crystal & space group & system & functional & energy of substitution [eV] \\
\hline
BaMgAsH & P3m1, No. 156 & S$_{As}$, sublattice concentration 1/9 & r²SCAN+D3(BJ) & -0.06 \\